Calculated properties

Formula; Space group; System; Method; Remark; Result
BaZn₂(BO₃)₂; P2₁2₁2₁, orthorhombic; -; HSE06; -; calculated energy band gap 5.14 eV
LaY₁₇Bi₆O₃₆ (0 0 1); P1, triclinic; -; r²SCAN; may be polar; E_surf 1.07 J/m^2
Y₃In₅S₁₂; P2₁/m, monoclinic; -; r2SCAN+rVV10; -; "ρ 4.57 g/cm³; formation energy ΔE_cp relative to the most competing phases 5 meV/atom; cohesion energy 4.55 eV atom⁻¹"
NaBiO2; C2/c; -; r²SCAN; no self-trapped carrier was found; stabilisation energy of the self-trapped hole relative to the delocalised hole 0.00 eV
GdThTe6; Amm2; -; r²SCAN; -; compression modulus 34 GPa
PbBi₂Se₄; R3̄m, rhombohedral; -; r2SCAN+rVV10; -; ΔE_f -0.50 eV atom⁻¹
Hf₂InN; P6₃/mmc, hexagonal; -; LDA; -; "ρ 12.62 g/cm³; formation energy ΔE_cp relative to the most competing phases -42 meV/atom; N(E_F) 0.35 per eV per atom"
Sm₂RhGe₃ (101̄1); P6/mmm, hexagonal; -; r²SCAN; -; E_surf 1.27 J/m^2
MgZr(BO₃)₂ (011̄2); R3̄, rhombohedral; slab: large; the study of adsorption in HSE06+D4 (starting from r2SCAN's structures); -; E_ads of OH (HSE06+D4) 2.10 eV
Zr₃N₂; R3̄c, rhombohedral; -; r²SCAN; -; "elongation of the equilibrium morphology 1.13; particle flatness (Wulff model) 1; mean surface energy of the equilibrium morphology 2.02 J/m^2; formation energy ΔE_f for a 5 nm crystallite -1.346 eV atom⁻¹; equilibrium morphology sphericity 0.94"
coesite (silica); -; Liᵢ; r2SCAN, against HSE06's band edges; -; "donor ionization energy 1.44 eV; depth of the defect's deepest level from the nearer band edge 1.44 eV"
CaNd₅Mg₃ (112̄1); P6₃/mcm, hexagonal; -; r²SCAN; -; E_surf 0.84 J/m^2